Computed values

ωB97M-V/SMD//B3LYP-D4 gives transition state 2 along the aqueous HF pathway cleaving Zr-O in ZrF₃-OSi(OH)₃, a cluster representing a silicate of Zr (3 further explicit waters, etchant at 1 mol/L, a path on which the metal first binds the new group; at this point: H transfer) a Wiberg bond order between the central Zr and the leaving O of 0.39, an IAO partial charge of the central Zr of 1.91 e and a q_IAO(leaving O) of -0.93 e.

r²SCAN with half a core hole predicts that an O atom (neighbours Ga at 1.85 Å (which has 4 O), Ga at 1.90 Å (5 O), In at 2.10 Å (6 O); 2.37 Å from the defect) at an O vacancy (charge +2; the missing O was bonded to 1 In and 2 Ga; nearest metals In at 2.3 Å, Ga at 2.5 Å, Ga at 2.9 Å, Ga at 3.1 Å and Ga at 3.3 Å) in a-In-Ga-O (cation ratio In:Ga = 1:5) (spectrum broadened by 1 eV, photon energies calibrated using the experimental ZnO peak) (remark: not checked against measurements; a learned potential made the glass; includes a lasting rearrangement of the glass) has a σ_peak (O K-edge absorption, 1st of 5 peaks) of 0.72 Mb, an absolute height of the 2nd of 5 peaks in the oxygen K-edge absorption spectrum of 0.76 Mb, a σ_peak (O K-edge XAS, peak 3 of 5) of 1.01 Mb, a photoabsorption cross-section σ at O K-edge peak 4 of 5 of 0.82 Mb and a photoabsorption cross-section σ at O K-edge peak 5 of 5 of 0.73 Mb.

HSE06 on r²SCAN geometries predicts that 4H-SiC (P63mc) with V on 6.25% of the Si sites (3.0×10²¹ cm⁻³) (periodic array of neutral dopants, site beside 4 C (quasi-cubic), at the undoped r2SCAN lattice, no spin-orbit coupling) (remark: not checked against measurements) has a cell volume times rms matrix element of the dopant potential between conduction states separated by 1.18 Å⁻¹ and lying 0.00 eV from the band edge of 21 eV Å³.

PBEsol on HSE06 geometries gives the B–Sc complex (B_Al–Sc_Al) in wurtzite aluminum nitride [P6₃mc] (charge -1, spin 1/2, about C1 symmetry, nucleus: N with 4 Al at 1.89 to 1.94 Å and 1 Sc at 2.86 Å, 2.86 Å from the atom with the most spin) an isotropic hyperfine parameter A_iso of ¹⁴N of 24.8 MHz, a ¹⁴N anisotropic hyperfine constant b (A∥ = a + 2b) of 0.78 MHz, a ¹⁴N quadrupole coupling constant e²qQ/h of 0.61 MHz and a net spin within the atom's Voronoi cell of 0.035 electrons.

PBEsol on HSE06 geometries gives an O vacancy with 2 N in place of 2 O beside it (charge +3; spin moment 1 μB; 1.0 Å into the amorphous In2O3 from the interface; nearest its centre are O at 1.7 Å, In at 1.8 Å and Hf at 2.2 Å) in a stack of amorphous HfO₂ on an amorphous In₂O₃ substrate (remark: atoms' shifts narrowly missed their lab check; one small model of the interface; includes a wider rearrangement of the stack; an unsure alignment; atoms move off their sites; the defect has rebonded away from its first site) a change in initial-state O 1s binding energy caused by the defect at one atom 4.1 Å from its centre of 0.22 eV, a change in initial-state Hf 4f binding energy caused by the defect at one atom 4.1 Å from its centre of 0.20 eV, a change in initial-state Hf 4f binding energy caused by the defect at one atom 4.5 Å from its centre of -0.12 eV, a change in initial-state In 3d binding energy caused by the defect at one atom 4.8 Å from its centre of 0.38 eV, a change in initial-state O 1s binding energy caused by the defect at one atom 5.5 Å from its centre of 0.35 eV and a change in initial-state O 1s binding energy caused by the defect at one atom 6.1 Å from its centre of 0.47 eV.

r²SCAN+rVV10//rev-vdW-DF2 gives the reaction SiH₂I₂* → SiHI₂* + H* on Ni/Si-terminated NiSi(111) precovered with 1.9 (EtCp) per nm² (slab cell with a surface area of 1.54 nm²) (remark: not checked against measurements) a reaction energy at infinite separation of the adsorbed species of -1.14 eV.

GGA-PBEsol predicts that one adsorbed Bi atom on an W(211) substrate has a closest W separation at the diffusion saddle point (lowest-barrier hop) of 2.87 Å, a Δz from the clean surface's topmost atom, at the saddle point of the hop with the lowest activation energy of 1.72 Å, a q_Bader at the saddle point of the easiest hop of -0.15 e and an abs(ms) of the adatom from Hirshfeld partitioning, saddle point of the lowest-barrier hop of 0.00 Bohr magnetons.

r²SCAN+rVV10 predicts that the etch step CH2F2(g) → CH2F (on 1 O and 1 Zn) + F (on 1 Zn), with the surface's Zn-O formed, and Zn-O parted (CH2F2 breaking its C-F bond) on bare wurtzite ZnO(10-10) (1.34 nm² cell) has an E_HOMO − E_vac of the slab before reaction of -5.91 eV, a lowest unoccupied orbital energy of the initial slab on the absolute vacuum scale of -4.68 eV and a change in outward dipole moment per cell from the initial surface to the transition state of -0.13 e Å.